Simulation summary

Y<sub>2</sub>GeO<sub>5</sub>(110) slab (C2/c) by DFT (r2SCAN) => specific surface energy 1.10 J/m^2
Ga<sub>2</sub>Te<sub>5</sub>(121) slab (I4/m) by r2SCAN+rVV10 => specific surface energy 0.38 J/m^2